First-principles data

Ag2WO4 (space group Pnnm, No. 58)
functional: r2SCAN
linear pressure coefficient of E_g: -159 meV/GPa
calculated V(dE_g/dV): 8.62 eV
calculated direct band gap deformation potential ∂E_g,dir/∂ln V: 8.15 eV
hydrostatic bulk modulus: 54.3 GPa

Ca3VN3 (space group Cmcm, No. 63)
functional: r2SCAN
linear pressure coefficient of E_g: -5.2 meV/GPa
calculated V(dE_g/dV): 0.49 eV
calculated direct band gap deformation potential ∂E_g,dir/∂ln V: -1.26 eV
hydrostatic bulk modulus: 94.4 GPa

MgCo2SbO6 (space group R3, No. 146)
functional: r²SCAN+U
linear pressure coefficient of E_g: 1.7 meV/GPa
calculated V(dE_g/dV): -0.30 eV
calculated direct band gap deformation potential ∂E_g,dir/∂ln V: 0.01 eV
log-log slope of magnetic moment versus volume: 0.96
hydrostatic bulk modulus: 175 GPa

C14H12CdO8S (space group P2/c, No. 13)
functional: r²SCAN+rVV10
linear pressure coefficient of E_g: -67.4 meV/GPa
calculated V(dE_g/dV): 1.19 eV
calculated direct band gap deformation potential ∂E_g,dir/∂ln V: 1.37 eV
hydrostatic bulk modulus: 17.7 GPa

CaBiSe2F (space group P4/nmm, No. 129)
functional: r²SCAN+rVV10
linear pressure coefficient of E_g: -33.0 meV/GPa
calculated V(dE_g/dV): 1.83 eV
calculated direct band gap deformation potential ∂E_g,dir/∂ln V: 1.94 eV
hydrostatic bulk modulus: 55.5 GPa

BiVSbO6 (space group C2/c, No. 15)
functional: r²SCAN+U
linear pressure coefficient of E_g: -16.1 meV/GPa
calculated V(dE_g/dV): 2.26 eV
calculated direct band gap deformation potential ∂E_g,dir/∂ln V: 3.03 eV
log-log slope of magnetic moment versus volume: 0.32
hydrostatic bulk modulus: 141 GPa

AgCd2InSe4 (space group I-42m, No. 121)
functional: r²SCAN+rVV10
linear pressure coefficient of E_g: 29.6 meV/GPa
calculated V(dE_g/dV): -1.60 eV
calculated direct band gap deformation potential ∂E_g,dir/∂ln V: -1.60 eV
hydrostatic bulk modulus: 54.1 GPa

ZnHfN2 (space group R-3m)
functional: r2SCAN
linear pressure coefficient of E_g: -11.4 meV/GPa
calculated V(dE_g/dV): 1.93 eV
calculated direct band gap deformation potential ∂E_g,dir/∂ln V: 2.47 eV
hydrostatic bulk modulus: 170 GPa

Ba4CaS5 (space group R-3m)
functional: r²SCAN+rVV10
linear pressure coefficient of E_g: -36.8 meV/GPa
calculated V(dE_g/dV): 1.80 eV
calculated direct band gap deformation potential ∂E_g,dir/∂ln V: 2.12 eV
hydrostatic bulk modulus: 48.9 GPa

KHSeO3 (space group P-1)
functional: r2SCAN
linear pressure coefficient of E_g: 5.1 meV/GPa
calculated V(dE_g/dV): -0.12 eV
calculated direct band gap deformation potential ∂E_g,dir/∂ln V: -0.63 eV
hydrostatic bulk modulus: 23.8 GPa

LaHfSbO6 (space group P312, No. 149)
functional: r2SCAN
linear pressure coefficient of E_g: 30.7 meV/GPa
calculated V(dE_g/dV): -4.05 eV
calculated direct band gap deformation potential ∂E_g,dir/∂ln V: -3.05 eV
hydrostatic bulk modulus: 132 GPa

Y3Ga5ZrO14 (space group P321, No. 150)
functional: r2SCAN
linear pressure coefficient of E_g: 32.7 meV/GPa
calculated V(dE_g/dV): -4.70 eV
calculated direct band gap deformation potential ∂E_g,dir/∂ln V: -4.75 eV
hydrostatic bulk modulus: 144 GPa

CaB3O4(OH)3·H2O (space group P2_1, No. 4)
functional: r2SCAN
linear pressure coefficient of E_g: 101 meV/GPa
calculated V(dE_g/dV): -7.07 eV
calculated direct band gap deformation potential ∂E_g,dir/∂ln V: -7.00 eV
hydrostatic bulk modulus: 70.4 GPa

BaBiF7 (space group Pa-3, No. 205)
functional: r2SCAN
linear pressure coefficient of E_g: 22.6 meV/GPa
calculated V(dE_g/dV): -1.15 eV
calculated direct band gap deformation potential ∂E_g,dir/∂ln V: -1.19 eV
hydrostatic bulk modulus: 50.6 GPa

MnCrTiO6 (space group P42nm)
functional: r²SCAN+U
linear pressure coefficient of E_g: 7.8 meV/GPa
calculated V(dE_g/dV): -1.88 eV
calculated direct band gap deformation potential ∂E_g,dir/∂ln V: -1.88 eV
log-log slope of magnetic moment versus volume: 0.71
hydrostatic bulk modulus: 242 GPa

Mg3HgO4 (space group Cmmm, No. 65)
functional: r2SCAN
linear pressure coefficient of E_g: 17.9 meV/GPa
calculated V(dE_g/dV): -2.75 eV
calculated direct band gap deformation potential ∂E_g,dir/∂ln V: -4.02 eV
hydrostatic bulk modulus: 154 GPa

SrPd2F8 (space group C2/m)
functional: r2SCAN
linear pressure coefficient of E_g: -23.3 meV/GPa
calculated V(dE_g/dV): 0.55 eV
log-log slope of magnetic moment versus volume: 0.29
hydrostatic bulk modulus: 23.6 GPa

C6H9GdO9 (space group P2_1, No. 4)
functional: r²SCAN+rVV10
linear pressure coefficient of E_g: 73.5 meV/GPa
calculated V(dE_g/dV): -1.79 eV
calculated direct band gap deformation potential ∂E_g,dir/∂ln V: -1.84 eV
log-log slope of magnetic moment versus volume: 0.00
hydrostatic bulk modulus: 24.3 GPa

CaTi(SO4)3 (space group R3c, No. 161)
functional: r2SCAN
linear pressure coefficient of E_g: 67.3 meV/GPa
calculated V(dE_g/dV): -4.06 eV
calculated direct band gap deformation potential ∂E_g,dir/∂ln V: -4.06 eV
hydrostatic bulk modulus: 60.3 GPa

CoFeRhO4 (space group P4_122, No. 91)
functional: r²SCAN+U
linear pressure coefficient of E_g: -0.8 meV/GPa
calculated V(dE_g/dV): 0.15 eV
calculated direct band gap deformation potential ∂E_g,dir/∂ln V: -0.04 eV
log-log slope of magnetic moment versus volume: 0.16
hydrostatic bulk modulus: 192 GPa

PtP2O6 (space group Pmna, No. 53)
functional: r2SCAN
linear pressure coefficient of E_g: 18.2 meV/GPa
calculated V(dE_g/dV): -0.54 eV
calculated direct band gap deformation potential ∂E_g,dir/∂ln V: -0.93 eV
hydrostatic bulk modulus: 29.9 GPa

CaBi2O4 (space group C2/c)
functional: r2SCAN
linear pressure coefficient of E_g: -73.3 meV/GPa
calculated V(dE_g/dV): 2.20 eV
calculated direct band gap deformation potential ∂E_g,dir/∂ln V: 2.24 eV
hydrostatic bulk modulus: 30.0 GPa

LiCa3SbO6 (space group R-3c, No. 167)
functional: r2SCAN
linear pressure coefficient of E_g: 65.6 meV/GPa
calculated V(dE_g/dV): -6.52 eV
calculated direct band gap deformation potential ∂E_g,dir/∂ln V: -6.87 eV
hydrostatic bulk modulus: 99.5 GPa

Ag2MnSiS4 (space group I-42m)
functional: r2SCAN
linear pressure coefficient of E_g: 29.4 meV/GPa
calculated V(dE_g/dV): -1.90 eV
calculated direct band gap deformation potential ∂E_g,dir/∂ln V: -1.31 eV
log-log slope of magnetic moment versus volume: 0.07
hydrostatic bulk modulus: 64.6 GPa